Simulation summary

According to RPBE ΔSCF on r2SCAN+rVV10 geometries, a surface Mo atom (bonded to 10 Mo, and to Zn of the adsorbate; level with the adsorbate-free surface's top heavy atom; one of 3 alike) beside the adsorbed product of the step ZnEt2 → ZnEt* + Et* on adsorbate-free Mo (110) facet (coverage 0.89 per nm²) (remark: its lab check passed, but had no case like this; the product may have lower forms) has a Mo 3d5/2 core-level binding energy (CLBE, Fermi-level reference, aligned to one measured peak) of 227.62 eV and a Mo 3d5/2 core-level shift with respect to the substrate line of -0.28 eV.